DFT results

When Cs₄PoSe (space group P4/mmm) is calculated with r2SCAN+rVV10, the m* of holes parallel to the (001) plane is 3.8 m_e and the hole mass parallel to the c-axis is 2.4 m_e.